Simulation summary

Within r2SCAN ΔSCF on r2SCAN+rVV10 geometries, a surface Mg atom (bonded to 5 O, and to O of the adsorbate; 0.1 Å above the adsorbate-free surface's top heavy atom; one of 2 alike) beside reacted acetic acid (split into C2H3O2 (on Mg) and H (on O)) on bare MgO(100) (coverage 0.71 per nm²) (remark: its calibration, in a metal, may not carry over; other products may be lower) is found to have a core-level Mg 2p3/2 binding energy (from the vacuum level of the adsorbate-free surface, calibrated to one measured line) of 53.78 eV.

Within LAK on r2SCAN geometries, heavily fluorine-doped ZnO (P63mc, 2.78% of the oxygen replaced, 1.2×10²¹ dopant atoms/cm³) (periodic neutral impurities, r2SCAN lattice of the undoped host, spin-orbit coupling neglected) (remark: not checked against measurements) is found to have a band velocity relative to the undoped band's (corrected for the array's band folding, at the Fermi surface) of 0.99, a spectral weight kept by the unfolded band (at the Fermi surface) of 98 %, a share of the band on F (at the Fermi surface) of 0.9 % and a share of the band on the replaced atom before doping (at the Fermi surface) of 1.5 %.

the gas-phase dissociative electron attachment e⁻ + ZnMe2(py) → ZnMe(py) + CH3⁻ (py: pyridine) was studied in B2GP-PLYP-D3(BJ)//ωB97X-D3(BJ) (remark: not checked against measurements), where its thermochemical threshold energy at 0 K equals 3.07 eV.

Within transition-state theory on rev-vdW-DF2//r2SCAN+rVV10, the reaction Si-H* + HfI4 → Si-I* + HfHI3 on Si(100)-(2×1) with H-Si-Si-H surface dimers (one H per dimer atom) (supercell area 1.18 nm², p_gas = 10 Pa) (remark: this method missed its lab check on sticking probabilities) is found to have a log10 of the net rate per site in s⁻¹, ignoring competing reactions (150 °C) of -8.4, a log10 of the net rate per site in s⁻¹, ignoring competing reactions (250 °C) of -7.1, a log10 of the net rate per site in s⁻¹, ignoring competing reactions (350 °C) of -6.2 and a log10 of the net rate per site in s⁻¹, ignoring competing reactions (450 °C) of -5.6.

Within B2GP-PLYP-D3(BJ)//ωB97X-D3(BJ), gas-phase negative ion formation via e⁻ + BCl3(OH2) → BCl2(OH2) + Cl⁻ (remark: not checked against measurements) is found to have a thermochemical threshold energy at 0 K of 1.39 eV.

Within r2SCAN+rVV10 with HSE06 band edges, an interstitial magnesium atom (Mg_{i}) in 2H-molybdenum(IV) sulfide in P63/mmc (at the chemical-potential limit giving the lowest formation energy, Δμ(Mg) = -1.94 eV (elemental reference)) (remark: a lower state may be missing; not checked against measurements) is found to have a formation energy with Fermi level at valence band top (charge +2) of 0.18 eV, a formation energy with Fermi level at valence band top (charge +1) of 1.35 eV, a formation energy with Fermi level at valence band top (charge 0) of 2.74 eV and a formation energy with Fermi level in mid gap of 1.66 eV.

Within r²SCAN, a Ga atom (bonded to 4 O; 2.85 Å from the defect) at interstitial H (charge -1; as H on metal; nearest metals Zn at 1.6 Å, In at 1.9 Å, Ga at 2.8 Å, In at 2.9 Å and In at 2.9 Å) in amorphous In-Ga-Zn oxide (In:Ga:Zn = 1:2:1) (remark: not checked against measurements; a learned potential made the glass; usually not the lowest form at this charge; without the cell's charged background, about 0.2 eV higher per unit of positive charge; with the core hole its sign may differ) is found to have an initial-state Ga 1s binding-energy shift (relative to its element's mean in the defect-free film) of -0.11 eV and an initial-state Ga 1s binding-energy shift (relative to the same atom without the defect) of -0.43 eV.

adsorbed Ru(CF3C(O)CC(CF3)O) on Ru(0001) was studied in r2SCAN+rVV10//rev-vdW-DF2 (remark: the same calculation in rev-vdW-DF2 missed its lab check), where its formation energy (against Ru(s), H2O(g), CH4(g), HF(g) and H2(g)) equals 9.88 eV.

F at O's lattice site in an m-HfO2(010) stack between TiN(001) electrodes, excess O 3.7 nm⁻² (monoclinic HfO2 region, 10.0 Å away from the last atomic plane of the electrode at interface 1, bonded to 3×Hf, 9.4×10¹³ cm⁻²) was studied in r²SCAN (remark: one site in one model; includes a wider rearrangement of the stack; not checked against measurements), where its formation energy at the electrode's Fermi level (against F2 molecules and O2 molecules) equals -0.15 eV.

An O atom (in Cl3H2HfO3Sn; bonded to H and Sn; accepting an H bond from O) of the adsorbed product of the step Sn-O-H* + HfCl4 → Sn-O-HfCl3* + HCl (earlier: SnCl4 binds at O-H and loses Cl as HCl, then H2O replaces the grafted group's Cl with OH, releasing HCl (three times)) on low-cristobalite SiO2 (101) facet terminated by single silanols at 4.9/nm² (areal coverage of 0.61 per square nanometer) was studied in PBEsol ΔSCF on r2SCAN+rVV10 geometries (remark: not checked against measurements; the product may have lower forms), where its core-level O 1s binding-energy shift (relative to O bonded to 2 H in gaseous H2O) equals -1.28 eV.

the gas-phase dissociation MgCl(OtBu)⁻ → MgCl + OtBu⁻ was studied in ωB97M-V//ωB97X-D3(BJ) (remark: not checked against measurements), where its dissociation energy at 0 K equals 3.03 eV.

the aqueous cleavage of the Ti-N bond of Ti(OH)3-NHTi(OH)3 (a cluster model of the oxidised surface of a nitride of Ti) by oxalic acid (3 further explicit waters, etchant at 1 mol/L, a path on which the metal first binds the new group) was studied in PBE0-D3(BJ)/SMD//B3LYP-D4 (remark: this method missed its lab check; the change with temperature is unreliable; rough, as its top isn't a saddle; the metal has fewer neighbors than in many solids, so may react far more easily than its film; the metal may hold too few waters; ωB97M-V's barriers on metals are below measured ones; forms with a further bridge, which can be much lower, were left out), where its log10 of the Eyring rate per bond in s⁻¹ (80 °C, 1 mol/L of etchant) equals 3.8.